Simulation summary

clean (110)-oriented GaAs surface, neutral Be atom on Ga's site, 1.35 nm² simulation cell
functional: r2SCAN+rVV10
bond-averaged d(Be–host) for Be in the surface atomic layer: 2.22 angstrom
mean Be–host bond length with Be one atomic layer below the topmost layer: 2.30 angstrom
average bond length between Be in the third atomic layer and its host neighbors: 2.29 angstrom
mean host–Be bond length, layer 4: 2.28 angstrom
mean Be-host bond distance (Be in the 6th atomic layer): 2.29 angstrom

clean GaSb(110), reaction Be (adatom) + Ga (top layer) → Be (top layer) + Ga (adatom) (incorporation of an adatom), 1.58 nm² cell
functional: r2SCAN+rVV10
d_avg(Be–host) for the bonds of top-layer Be: 2.39 angstrom